r²SCAN+rVV10 run on diamond(100)-(2×1), with one H on each dimer atom, after replacing 11.9 H per nm² by Cl, 1.01 nm² supercell finished: mean net atomic charge (Bader) before modification, surface C that gains 1 added Cl neighbors = 0.01 e, mean atoms-in-molecules (AIM) Bader charge after the modification for surface C having 1 added Cl in its coordination shell = 0.13 e, pre-modification average C–C back-bond distance (bonds that remain unbroken) at surface C sites that bind 1 added Cl = 1.566 Å, mean C–C back-bond length after modification, intact back bonds of surface C bonded to 1 added Cl = 1.574 Å